Simulation summary

Within rSCAN, a neutral Na-site vacancy (VNa) in AlNaSi (P4/nmm, tetragonal) (24-atom cell, μi = μi(pure element)) (remark: doubtful: it includes the strain energy of another functional's geometry) is found to have a formation enthalpy of 1.18 eV.
Within GGA-PBEsol, a neutral Se-on-Sn antisite (SeSn) (next to 4 S, 1 Se and 1 Te) in Sn₄S₄SeTe₃ (Cm, monoclinic) (24-atom cell, μi = μi(pure element)) is found to have a formation enthalpy of 1.71 eV.
Within PBE+D3(BJ), Se incorporated on the S sublattice (SeS) (site 3 of 4) in Mo₃WS₈ (Pmm2, orthorhombic) (sublattice concentration 1/16) is found to have a substitutional energy of 0.58 eV.
Within r2SCAN+rVV10, GeSb₂S₂Te₂ (R3m, rhombohedral) is found to have an average volume per atom of 26.9 Å³ per atom.
Within GGA-PBEsol, Ti3Pb (P63/mmc) is found to have a DOS near EF (about ±0.2 eV) of 1.170 states/eV per atom.
Within RPBE, In₂SeS (Pmn2₁, orthorhombic) is found to have an electron effective mass of 0.22 m_e.
Within GGA-PBEsol, AuPt(101) surface (P4/mmm, tetragonal) (slab thickness = 6.4 Å) is found to have a surface energy σ of 1.67 J/m².
Within GGA-PBE, Ge incorporated on the As sublattice (GeAs) (next to 3 Bi) in Bi₃As₅ (R3m, rhombohedral) (dopant: Ge, 20%) (remark: doubtful: differences from other cells or methods may come from unequal k-meshes, smearings or other settings) is found to have a c-axis length of 11.68 Å, a mean dopant–neighbour distance over the 3 closest atoms of 2.846 Å and a relative change in volume per atom of 1.150 %.